First-principles data

InGaZnO4 in a low-density amorphous state at 4.75 g/cm³, O atom (bonded to 2 In and 1 Zn; 3.32 Å from the defect) at interstitial H (charge -1; as H on metal; nearest metals In at 1.8 Å, Ga at 2.7 Å, Zn at 2.8 Å, Ga at 3.1 Å and In at 3.3 Å)
functional: HSE06 on r2SCAN geometries
remark: such values missed their lab check; a learned potential made the glass; usually not the lowest form at this charge; the sign means little, as η is near 1
¹⁷O quadrupolar coupling constant C_Q: 6.03 MHz

silanol-terminated SiO2(101) in the α-cristobalite structure, αOH = 4.9 OH/nm² (single silanols only), reaction O-Hf(NEtMe)3* + N2H4 → O-Hf(NEtMe)2(NHNH2)* + HNEtMe (co-reactant's ligand exchange; following O-H* + Hf(NEtMe)4 → O-Hf(NEtMe)3* + HNEtMe; the grafted Hf is bonded to one O and one OH of the surface), 1.63 nm² cell
functional: transition-state theory on RPBE//r2SCAN+rVV10
remark: r2SCAN+rVV10 missed its lab check on barriers; a barrierless path may exist; a higher saddle may lie on the way; a lower path may exist
log10 of the number of barrier crossings per second per free site from the gas at 1 Torr, 200 °C: -10.5
log10 of the number of barrier crossings per second per free site from the gas at 1 Torr, 300 °C: -8.6
log10 of the number of barrier crossings per second per free site from the gas at 1 Torr, 400 °C: -7.3
base-10 logarithm of the rate constant (s⁻¹) at 100 °C, with the adsorbed state as the initial state: -3.5
base-10 logarithm of the rate constant (s⁻¹) at 200 °C, with the adsorbed state as the initial state: -0.1
base-10 logarithm of the rate constant (s⁻¹) at 300 °C, with the adsorbed state as the initial state: 2.1